| Formula | Symmetry | Functional | Calculated E_gap [eV] |
|---|---|---|---|
| Al1 Au1 La1 | P6̄m2 | LDA | 0.0 |
| Sc2 Se1 Te2 | R3m | HSE06 | 1.0 |